First-principles data

1. cubic tungsten (W) (Im-3m, cubic), randomly distributed substitutional Hf on W sites, 12.0 per 100 lattice sites: PBEsol shortest distance from Hf to the nearest Hf 2.79 Å, shortest distance from Hf to the nearest W 2.72 Å, shortest distance from W to the nearest W 2.63 Å